Q: What does DFT (LDA) give for tetragonal ScRhAu2 (P4/mmm, tetragonal) (ε_[110] = -1.5%, uniaxial)?
A: The cell volume per atom is 16 Å3/atom.

Task: estimate the DFT-PBEsol result for orthorhombic ZnCd2O3 (Cmc21, orthorhombic).
Answer: v_t (polycrystal) 1.860 km s⁻¹ and elastic Debye temperature θ_D 257.7 K

Q: What does DFT-PBEsol give for BaMgPd2Zn (I-4m2)?
A: The formation energy from the elements is -0.5 eV per atom.

Task: estimate the DFT-HSE06 result for B2 MnRh.
Answer: magnetic moment per atom 2.5 μB/atom

Task: estimate the DFT (LDA) result for monoclinic TaGaOCl4 (C2, monoclinic).
Answer: theoretical smallest direct gap 2.212 eV

Q: What does DFT-HSE06 give for orthorhombic Sc2Ni2Si (Immm, orthorhombic) (ε_biax = -0.75% in the (001) plane)?
A: The cell volume per atom is 15 Å3/atom.

Task: estimate the DFT-r2SCAN result for orthorhombic Cd2PbZnSTe3 (Amm2, orthorhombic) (remark: doubtful).
Answer: m_h* (harmonic average over directions) 0.326 m₀

Task: estimate the HSE06+D3(BJ) result for monoclinic MgVAsO2F8 (Cm, monoclinic) (same cell size and shape as MgNbVO2F8).
Answer: theoretical smallest direct gap 3.926 eV

Q: What does DFT-r2SCAN give for orthorhombic Ru2CuPtO8 (Immm, orthorhombic) (ε_biax = -0.5% in the (100) plane)?
A: The a-axis length is 6.258 Å, the lattice parameter b is 6.242 Å, the c is 6.352 Å, the density ρ is 7.880 g/cm^3, the nearest-neighbor distance averaged over all atoms is 1.914 Å and the min. O–1NN distance is 1.865 Å.

Q: What does DFT-PBEsol give for tetragonal LiAgAl2Te4 (I-4, tetragonal)?
A: The m_h* (harmonic average over directions) is 0.375 m₀, the polycrystalline shear modulus in the Voigt-Reuss-Hill approximation is 14.90 GPa, the Hill Young's modulus E_H is 39.59 GPa, the elastic stiffness constant C11 is 52.05 GPa and the elastic stiffness constant C12 is 30.31 GPa.

Task: estimate the PET-OMAD-S (machine-learned potential) result for trigonal In2Al2AsBi3 (P3m1, trigonal).
Answer: cell volume per atom 32 Å3/atom

Task: estimate the MACE-MPA-0+D3(BJ) (machine-learned potential) result for monoclinic InSb3STe5 (Pm, monoclinic) (same cell size and shape as BiSb3STe5).
Answer: lowest Γ-point phonon frequency excluding acoustic modes (imaginary reported as negative) 31.91 cm-1